CaRh4Si2 [P42/mnm]; r2SCAN; absorption of a small sphere in water (400 to 700 nm): 13 μm²/μm³; absorption of a small sphere in water (700 to 1350 nm): 4.7 μm²/μm³
SrMgCuZn<sub>2</sub> [Imm2, #44]; r2SCAN; field gradient Vzz (Sr): 3.11 ×10²¹ V/m²; field gradient's asymmetry (Sr): 0.28; quadrupole coupling size (Sr): 22.9 MHz; highest NQR line (Sr): 3.80 MHz; field gradient Vzz (Mg): -0.37 ×10²¹ V/m²; field gradient's asymmetry (Mg): 0.55